Simulation summary

With r²SCAN+rVV10, we obtain for the band of the bend of OH bonded to Si (mixed with the motion of the slab's own bonds; Si-O stretch of OH bonded to Si; 2 modes per cell) at the reacting site before the step O-H* + GaMe3 → O-GaMe2* + CH4 on α-cristobalite SiO2(101) with 4.9 single silanols per nm² (1.6 nm² cell) (remark: such values missed their lab check in r2SCAN+rVV10) a harmonic vibrational frequency of the band's lowest mode of 957 1/cm and a maximum harmonic wavenumber among the band's modes of 983 1/cm. With r²SCAN+rVV10, we obtain for the band of the bend of SiH bonded to three Si (8 modes per cell) on (2×1)-reconstructed Si(100) surface with each dimer capped by one NH2 and one H and all NH2 on the same side of the row (slab model with a cell area of 1.2 nm²) a harmonic vibrational frequency of the band's lowest mode of 602 1/cm and a maximum harmonic wavenumber among the band's modes of 627 1/cm.